Computed values

LaSc₂RhZn₂ (No. 107)
functional: PBEsol
remark: doubtful: the cell and its end members may not have kept one structure
energy of mixing from Sc3RhZn2 and La3RhZn2 in the P4/mmm structure: 57.67 meV/atom

La₅ScRh₂Zn₄ (No. 107)
functional: PET-MAD-S 1.6 (machine-learned potential)
remark: doubtful: the cell and its end members may not have kept one structure
energy of mixing from Sc3RhZn2 and La3RhZn2 in the P4/mmm structure: 30.18 meV/atom